DFT results

Within r2SCAN on HSE06 geometries, a complex of the N self-interstitial and Ge substituting for Ga in α-gallium mononitride (charge +1, spin 1/2, about C1 symmetry, nucleus: Ga with 4 N at 1.93 to 1.95 Å, 4.54 Å from the atom with the most spin) (remark: the isotropic part lacks core polarization; in a test radical the isotropic part was over 25% off the all-electron value) is found to have a gallium-69 contact hyperfine constant of 18.0 MHz and an anisotropic part (A∥ − a$_{iso}$)/2 of the ⁶⁹Ga hyperfine interaction of 2.70 MHz.